Crystal  Symmetry  Case  Method  Remark  Result
HfTiGe2O8  Cm  neutral Ti-on-Ge antisite (Ti_Ge) (site 2 of 2), relative to the pure elements, supercell of 36 atoms  r2SCAN  -  formation energy -4.8 eV
La3CSb  Pm-3m  Y on the La site (Y_La), 1/24 substitution  r2SCAN+SOC  -  density of states within about 0.4 eV of the Fermi level 0.673 states/eV per atom
MnFe2Al  I4/mmm  -  HSE06  -  theoretical widest gap near the Fermi level 0.270 eV; theoretical gap between filled and empty levels 0.270 eV; largest spin moment on one atom 3.196 μB
AmI2  P21/c  -  PBEsol  -  largest spin moment on one atom 6.627 μB
CsKSiF2Br2Cl2  F222  -  PET-MAD-S 1.6 (machine-learned potential)  -  formation energy -2.2 eV per atom
RhGaSe3  -  sheet  r2SCAN  -  electron affinity 4.7 eV
BaSrPt2Al12  I4/mmm  -  PET-MAD-S 1.6 (machine-learned potential)  -  shear modulus (Hill average) 49.30 GPa; Young's modulus (Hill average) 121.9 GPa; highest zone-centre vibration of the computed cell 384.5 cm⁻¹; energy of mixing from BaPtAl6 and SrPtAl6 in the P4/mmm structure 1.885 meV/atom; Poisson's ratio (Hill average) 0.236; longitudinal speed of sound in a polycrystal 5.455 km/s
NaRaIrH6  F-43m  (110)-oriented surface, 8.4 Å thick film  r2SCAN  doubtful: the cells may differ in a second way, such as a distortion that only some of them made, so their differences needn't come from the stated change  surface energy 0.4 J/m²